Computed values

## monoclinic HfSnO4(1 1 -1) surface in No. 13
r²SCAN results
ionization potential: 7.2 eV

## monoclinic AgZnB4C16N16(1 1 2) surface in No. 12
r2SCAN+rVV10 results
ionization potential: 8.7 eV

## trigonal CaZn4Te5(11-20) surface in No. 156
r2SCAN+rVV10 results
ionization potential: 5.3 eV

## monoclinic Al2Ge2O7(1 1 -1) surface in No. 15
r2SCAN+rVV10 results
ionization potential: 8.3 eV

## rhombohedral Ca2YSbO6(11-20) surface in No. 148
r²SCAN results
ionization potential: 5.9 eV

## rhombohedral GaAlSb2(11-20) surface in No. 160
r2SCAN+rVV10 results
ionization potential: 4.9 eV

## trigonal SrBi2O6(0001) surface in No. 162
r²SCAN results
ionization potential: 5.6 eV

## BaCuO2 in Cmcm, (010) surface
r²SCAN results
ionization potential: 2.6 eV

## CuBC4N4 in P-43m, (110) surface
r2SCAN+rVV10 results
ionization potential: 7.3 eV

## monoclinic Sr3B2S6(0 0 1) surface in No. 15
r²SCAN results
ionization potential: 5.0 eV

## PbIF in P4/nmm, (001) surface
r2SCAN+rVV10 results
ionization potential: 6.7 eV

## trigonal Mg2Ni2Ta2O9(0001) surface in No. 165
r2SCAN+U results
ionization potential: 5.9 eV

## orthorhombic Mg2MoO4(0 0 1) surface in No. 61
r2SCAN+U results
ionization potential: 4.3 eV

## rhombohedral HgCdTe2(11-20) surface in No. 160
r2SCAN+rVV10 results
ionization potential: 5.3 eV

## rhombohedral K4CaBr6(11-20) surface in No. 167
r2SCAN+rVV10 results
ionization potential: 6.2 eV

## CdAlBiTe in R3m, (11-20) surface
r²SCAN results
ionization potential: 5.0 eV